First-principles data

Formula & Case & Method & Remark & log10 uptake-rate ratio, Mo(110) over Ta$_{2}$O$_{5}$, at 550 °C (lower bound) & Upper bound on log10 of the uptake-rate ratio, Mo(110) to Ta$_{2}$O$_{5}$, at 550 °C \\
\hline
clean Mo(110) compared with amorphous Ta$_{2}$O$_{5}$ with an OH density of 4.7 nm⁻² & initial uptake of MoCl5 after the inhibitor pyridine (100 Pa; a full layer wherever it stays), precursor at 10 Pa & transition-state theory on r2SCAN+rVV10 (no better than guessing on published processes) & this method missed its lab check on sticking probabilities; first steps on ideal surfaces, not a film's selectivity; one patch of a glass that a learned potential made; the limits are for a further step that takes 1 s or no time; the slab has a lower form; this approach missed its lab check on selectivity; uptake on Mo(110) may be too high; uptake on Ta2O5 may be too high & -4.7 & 0.0 \\